Simulation summary

Task: estimate the PBEsol result for RbNdTe2 [R-3m].
Answer: net spin moment 0.75 Bohr magnetons per atom

Q: What does LDA (VWN) give for trigonal Ba3O2Se [P-3m1]?
A: The electron effective mass m* is 0.47 m_e.

Task: estimate the PET-MAD-S 1.6+D3(BJ) (machine-learned potential) result for trigonal Mg3PSb [P3m1].
Answer: atomic volume 22.2 Å^3/atom

Task: estimate the PBE+U result for orthorhombic potassium cadmium vanadium fluoride KCdVF7 [Cmcm].
Answer: net spin moment 0.10 Bohr magnetons per atom

Q: What does LAK give for Sn3SiC4 [P-43m] (-1.6% biaxial strain in the (001) plane)?
A: The atomic volume is 14.5 Å^3/atom.

Q: What does PBEsol give for Pb3SnTi2O9 [Cm]?
A: The mean distance d_avg of the 6 nearest atoms from the Sn site is 2.065 Å.

Q: What does mBJ give for monoclinic ordered Hf0.5Ti0.5O2 [Pc] (lattice parameters set to HfZrO4 values) (remark: doubtful)?
A: The electron effective mass m* is 2.75 m_e.

Q: What does PET-OMAD-S (machine-learned potential) give for tetragonal strontium titanium ruthenium oxide Sr2TiRuO6 [P4/mmm] (+1.5% (001) biaxial strain)?
A: The atomic volume is 12.0 Å^3/atom.

Task: estimate the PBE result for YAlO3 [R32].
Answer: mass density 4.668 g/cm³, mean nearest-neighbour distance 2.027 Å, a 5.380 Å, lattice parameter c 13.96 Å and mean distance d_avg of the 6 nearest atoms from the Y site 2.278 Å
In experiments on YAlO3 (perovskite, Pnma), the density is 5.37 g/cm³ (single crystal).

Task: estimate the PBEsol result for rhombohedral Co3SeSn2S [R3m].
Answer: net spin moment 0.13 Bohr magnetons per atom

Q: What does PBE give for trigonal ordered Hg0.5Mg0.5S [P3m1]?
A: The hole effective mass (harmonic mean over directions) is 0.324 m_e, the polycrystalline shear modulus in the Voigt-Reuss-Hill approximation is 17.00 GPa, the isotropic Young's modulus in the Voigt–Reuss–Hill (VRH) scheme is 46.04 GPa, the C11 is 77.43 GPa and the C12 is 44.70 GPa.

Q: What does PBE+D3(BJ) give for cubic AlSb?
A: The Poisson's ratio (Hill) is 0.271, the Vickers hardness HV from an empirical formula is 4.453 GPa, the speed of sound (longitudinal, polycrystalline) is 4.698 km s⁻¹, the transverse acoustic velocity vT in polycrystalline form is 2.632 km s⁻¹ and the θD from elastic constants is 283.9 K.
Measurements on it find a Poisson's ratio of 0.33 (zincblende), a Knoop hardness of 4 GPa, a longitudinal speed of sound of 4.85 km/s (298 K), a transverse speed of sound of 2.84 km/s and a Debye temperature of 294 K.

Task: estimate the PBE result for orthorhombic lutetium cobalt carbide Lu2CoC4 [Ibam].
Answer: formation energy per atom -0.30 eV/atom

Q: What does r2SCAN give for tetragonal Ba3SrZr2Sn2O12 [I4mm] (remark: doubtful: it includes the strain energy of another functional's geometry)?
A: The formation energy per atom is -3.04 eV/atom.

Task: estimate the PBE+U result for Ag3Fe3CrO8 [C2/m].
Answer: a 10.60 Å, lattice parameter b 6.072 Å, lattice parameter c 7.211 Å and conventional-cell β 120.3 deg

Task: estimate the PBE+U result for orthorhombic GdRhZn intermetallic [Pnma].
Answer: atomic volume 19.6 Å^3/atom